Calculated properties

| formula | symmetry | case | theory | remark | result |
|---|---|---|---|---|---|
| α-phase PdCl₂(110) | - | reaction Pd* + Cl* + Hacac(g) → Pd(acac)* + HCl(g) at a top Pd atom (originally bonded to 4 Cl), simulation cell with a 1.55 nm² cross-section parallel to the surface | r2SCAN+rVV10 | not checked against measurements; a state may be metastable | ΔE_uptake of the ligand 1.03 eV |
| isolated system of one neutral yttrium atom and one neutral tungsten atom | - | lowest-energy electronic solution found, vs. two non-interacting atoms | scalar-relativistic CCSD(T) | not checked against measurements | pair potential V(r) at r = 0.6 Å 1747.1 eV; pair potential V(r) at r = 0.7 Å 993.6 eV; pair potential V(r) at r = 0.8 Å 594.1 eV; pair potential V(r) at r = 0.9 Å 362.1 eV; pair potential V(r) at r = 1 Å 223.0 eV |
| SiO2 | P3121 | α-quartz structure, in shear on (01-11) along [2-1-10], other stresses relaxed | GGA-PBEsol | the same calculation in r2SCAN missed its lab check; the indices depend on the axes' setting, which may be turned 180° about c from the usual one | τ_ideal (true shear stress, first peak) 11.2 GPa |
| I2 stacking fault on (0001) in a random wurtzite Al0.833Sc0.167N alloy | - | segregation not included | r²SCAN | - | dilatation normal to the fault 0.13 angstrom |
| reaction Ni(PF3)4(g) + Al(CH3)3(g) + 3/2 H2(g) → NiAl(s) + 4 PF3(g) + 3 CH4(g) | - | - | ωB97M(2) with measured sublimation enthalpies and rev-vdW-DF2's formation energy of the solid | the same calculation in ωB97M-V missed its lab check | heat of reaction at 298 K (ΔH) 0.70 eV |
| Gd-substituted wurtzite AlN (33.3% cation-site substitution) | - | (0001) epitaxial film, +2% biaxial strain, alloy modeled by one Al₃₂Gd₁₆N₄₈ SQS, polarization reversal of 48 formula units along the lowest path found without constraints | r2SCAN+rVV10 | 4f levels left out | transition-state volume per cation 26.53 Å3; ratio of lattice constants c/a at the transition state 1.536; theoretical bandgap (at the transition state) 2.68 eV |
| Ga dangling bond (back-bonds to two As and one O) near Al₂O₃ on In₀.₅Ga₀.₅As(001) with a cation-terminated surface | - | 0.5 Å into the In0.5Ga0.5As from interface 2, the lower cation-terminated (001) face of In0.5Ga0.5As against Al2O3, total charge 0, reaction: Ga• + HCl → Ga-Cl + H | RPBE + transition-state theory with a kT/h prefactor | one path at one site in one model; the dangling bond's spin starts on another atom; the released atom ends up bonded, not free; the products have a lower arrangement; not checked against measurements | base-10 logarithm of the reverse rate constant (s⁻¹) including zero-point energy at 125 °C 2.2; base-10 logarithm of the reverse rate constant (s⁻¹) including zero-point energy at 400 °C 6.8 |
| (0001) surface of β-Si₃N₄ covered by 6.0 NH₂ and 6.0 NH per nm² | - | reaction N-SiHCl2* + NH3 → N-SiHCl(NH2)* + HCl (co-reactant's ligand exchange; following N-H* + SiHCl3 → N-SiHCl2* + HCl; the grafted Si is bonded to one NH of the surface), cell cross-section 1.50 nm² parallel to the surface | r2SCAN+rVV10 | not checked against measurements | precursor-state adsorption energy before reaction (negative = bound) -0.43 eV; net reaction energy including product desorption, from separated reactants to separated products 0.48 eV; reaction energy ΔE, separated reactants → separated products, at the most favorable site found 0.42 eV; reaction energy to the adsorbed product state, referenced to the separated reactants, before desorption 0.02 eV; desorption energy of the gaseous product 0.46 eV |
| wurtzite CdSe | P63mc | La on Cd's site | DD-RSH-CAM + a hydrogenic model with r2SCAN's band mass | spin-orbit coupling matters here, and is left out; less sure for a partly filled d or f shell; this method missed its lab check | (1+/0) charge transition level above the VBM 2.09 eV; (1+/0) charge transition level below the CBM 0.02 eV |
| the aqueous equilibrium [Sb(H2PO4)(OH)2(H2O)2] ⇌ [Sb(HPO4)(OH)2(H2O)]⁻ + H2O + H⁺ | - | ligand, in any protonation state: phosphate | ωB97M-V/SMD//B3LYP-D4 with 12 explicit outer waters plus a DLPNO-CCSD(T) correction found without them | the same calculation in ωB97M-V/SMD missed its lab check; the method's mean absolute error on like measurements is 1.9 log units | pKa (25 °C) -0.2 |
| β-Ga2O3 | C2/m | vacancy of Ga next to a vacancy of O, charge 0, spin 1/2, on the Ga site with 4 O at a mean 1.84 Å and the O site with 3 Ga at a mean 1.91 Å, about Cs symmetry, nucleus: Ga with 4 O at 1.82 to 1.87 Å, 4.29 Å from the atom with the most spin | PBEsol on HSE06 geometries | - | ⁶⁹Ga quadrupolar coupling constant CQ 15.3 MHz; net spin within the atom's Voronoi cell 0.000 electrons |
| reaction [PtCl₃(H₂O)]⁻ + Cl⁻ ⇌ [PtCl₄]²⁻ + H₂O in aqueous solution | - | - | ωB97M-V/SMD//B3LYP-D4 with no outer waters | this method missed its lab check; the method's mean absolute error on like measurements is 8.1 log units | log10 K_assoc at T = 25 °C 6.5; standard reaction Gibbs energy at 25 °C -36.9 kJ/mol |
| pristine TiN(100) | - | reaction [C5H7O2]* + MoF6 → F* + [C5H7O2]MoF5* at a full inhibitor layer of acetylacetone (enol) (bound by Hacac → C5H7O2* + ½ H2; 3.4 per nm²), A = 1.78 nm², P = 10 Pa | transition-state theory on optB88-vdW//r2SCAN+rVV10 | not checked against measurements; each molecule is taken to wait as the bound ion; from a constrained structure, not a true saddle; its electronic state is in doubt; the adsorbed precursor is ionized, so this holds only at about one per cell; the final products' energy is unknown; with estimated vibrations | log10 of the site-normalised net rate (s⁻¹) at 250 °C, parallel reactions not considered -18.7; log10 of the site-normalised net rate (s⁻¹) at 400 °C, parallel reactions not considered -11.9; log10 of the site-normalised net rate (s⁻¹) at 550 °C, parallel reactions not considered -7.9 |
| low-density amorphous InGaZnO₄ (4.75 g/cm³) | - | O atom (bonded to 1 In and 2 Ga; 3.19 Å from the defect) at interstitial H (charge -1; as H on metal; nearest metals Zn at 1.7 Å, In at 2.2 Å, In at 2.2 Å, Ga at 2.9 Å and In at 3.3 Å) | r²SCAN | such values missed their lab check; a learned potential made the glass; usually not the lowest form at this charge; includes a lasting rearrangement of the glass | electric quadrupole coupling constant C_Q of the O-17 nucleus 3.68 MHz; η (EFG) 0.49 |
| gaseous StBu | - | name: tert-butanethiyl radical | ωB97X-D3(BJ) | - | r(C–H) 1.101 angstrom; shortest carbon–carbon bond length 1.533 angstrom; greatest internuclear distance between two C atoms bonded to each other 1.539 angstrom; r(C–S) 1.813 angstrom |
| t-phase HfO₂ (space group P42/nmc) with 6.25 cation% C | - | unstressed, disorder represented by a single Hf₃₀C₂O₆₄ quasirandom cell | LDA | the same calculation in r2SCAN+rVV10 missed its lab check; the tetragonal cell is distorted, and is tetragonal only on average | energy referenced to the polar Pca21 structure 24.5 meV per formula unit |
| amorphous In-Ga-Zn oxide (In:Ga:Zn = 5:1:6) | - | O atom (bonded to 1 In and 2 Zn; 2.55 Å from the defect) at an O vacancy holding one H (charge -1; as H on metal; the missing O was bonded to 4 In; nearest metals In at 1.7 Å, In at 2.2 Å, In at 2.3 Å, In at 2.6 Å and In at 3.7 Å) | r²SCAN | not checked against measurements; a learned potential made the glass; it may ionize in a larger cell; metals trap two of the electrons, and in HSE06 such forms are almost never as stable as charge +1; without the cell's charged background, about 0.2 eV higher per unit of positive charge; with the core hole its sign may differ | O 1s binding energy shift without final-state effects, relative to the O average in the defect-free film -0.52 eV; O 1s binding energy shift in the initial-state approximation, relative to the same atom without the defect 0.14 eV |
| electron-impact ion-pair formation from gas-phase NI₃ giving NI₂⁺ and I⁻ | - | - | B2GP-PLYP-D3(BJ)//ωB97X-D3(BJ) | not checked against measurements; a ground state's spin is unsure | minimum energy thermochemically required for the reaction at 0 K 7.03 eV |
| single Cu atom on suspended single-layer 1H-TaS₂ with one V_S in the top face | - | - | rev-vdW-DF2 | not checked against measurements | Ea for penetration of the sheet from above, from the landing site 2.75 eV; crossing barrier from the lower face to the upper face, with the landed adatom as initial state 2.29 eV |
| reaction Sc(CH3C(O)CHC(CH2)O)(acac)* → Sc(acac)* + CH3C(O)CHC(CH2)O* on Al/Sc-terminated Al3Sc(111) | - | acac: acetylacetonate | optB88-vdW//rev-vdW-DF2 | this method puts whole depositions too far uphill | ΔrE for separately adsorbed species 0.74 eV |
| Al(CH₃)Cl_ads on molybdenum (111) | - | - | optB88-vdW//rev-vdW-DF2 | the same calculation in rev-vdW-DF2 missed its lab check; some starts fell apart, so it may be short-lived | formation energy relative to Al(s), CH₄(g), HCl(g) and H₂(g) -3.15 eV |
| polar orthorhombic (Pca21) HfO2 with Ba on 9.38% of the cation sites and compensating vacancies on 4.69% of the O sites | - | stress-free, one quasi-random Hf29Ba3O61 cell | r2SCAN+rVV10 | a more distorted form of the stress-free polar phase is lower | mean net Bader charge of Ba 1.52 e; mean net Bader charge of Hf 2.71 e; mean net Bader charge of O -1.36 e |
| CH₂C(CH)O* fragmentation step giving CHCO* + CH₂* on an Cu(111) slab | - | - | harmonic transition-state theory on rev-vdW-DF2 | this method missed its lab check on barriers | log10(kf/s⁻¹) at 200 °C 4.5; log10(kf/s⁻¹) at 300 °C 6.2; log10(kf/s⁻¹) at 400 °C 7.4; base-10 logarithm of the per-site reverse rate constant in s⁻¹ at 300 °C and unit coverages 7.7 |
| intermetallic LaCu₂ | P6/mmm | - | r²SCAN | not checked against measurements | area fraction of open FS sheets 63 %; fraction of the total Fermi surface area in closed hole pockets 24 %; Se,closed/SFS (area ratio, closed electron pockets to total Fermi surface) 12 % |
| AlN(10-10) surface carrying 2.2 adsorbed chlorine atoms per nm², with no adsorbates beforehand | - | reaction 1/2 Cl2(g) → Cl(surface), simulation cell with a 0.93 nm² cross-section parallel to the surface | RPBE//r2SCAN+rVV10 | not checked against measurements | mean reaction energy between zero coverage and this coverage -1.40 eV |
| HF/Ta(110), clean surface | - | coverage 0.81 per nm², reacted: split into F (on Ta) and H (on Ta), 1 F-H bond opened | rev-vdW-DF2 | the same calculation in r2SCAN+rVV10 missed its lab check; other products may be lower | energy change on reactive adsorption of the gas-phase molecule (negative if exothermic) -2.87 eV |
| gas-phase reaction Ru(C6H6)(dmbd) → Ru(dmbd) + C6H6 | - | dmbd: 2,3-dimethylbutadiene | a collision-limit estimate on CCSD(T)//PBE0-D3(BJ) | not checked against measurements | upper bound on log10(k∞/s⁻¹) at 200 °C -17.1; upper bound on log10(k∞/s⁻¹) at 300 °C -10.8; upper bound on log10(k∞/s⁻¹) at 400 °C -6.4 |
| missing O atom near the interface of amorphous Al₂O₃ with amorphous InGaZnO₄ | - | 0.2 Å into the amorphous InGaZnO4 from interface 1, total charge +1, reaction: H in the O vacancy → the vacancy + H on a nearby anion | r²SCAN | one path at one site in one model; the products have a lower arrangement; not checked against measurements | reverse reaction barrier 1.14 eV; reaction energy 0.46 eV |
| isolated system of one neutral iron atom and one neutral platinum atom | - | lowest-energy electronic solution found, vs. two non-interacting atoms | scalar-relativistic Hartree-Fock | not checked against measurements | pair potential V(r) at r = 0.7 Å 736.5 eV; pair potential V(r) at r = 0.8 Å 418.0 eV; pair potential V(r) at r = 0.9 Å 247.0 eV |
| diamond-cubic Ge | Fd-3m | interstitial Cr, in the growth that favours it most, with chemical potentials relative to the elements of -0.02 eV for Cr | r2SCAN with HSE06 band edges | an unsure finite-size correction; a lower state may be missing; not checked against measurements | E_f(q = +1, EF = E_VBM) 1.78 eV; formation energy ΔEf with the Fermi level at the center of the bandgap 2.16 eV |
| zinc-blende BP | F-43m | W on B's site, with the pure elements as reservoirs | rev-vdW-DF2 with HSE06 band edges | not converged with the cell's size; not checked against measurements | formation energy ΔEf with the Fermi level at the center of the bandgap 5.98 eV; favoured charge state with the Fermi energy at the middle of the band gap 0.00 e |
| gas-phase reaction MoEt5 → MoHEt4 + C2H4 | - | - | r2SCAN-D4//PBE0-D3(BJ) | not checked against measurements | enthalpy of activation at 298 K (one step) 102.0 kJ/mol |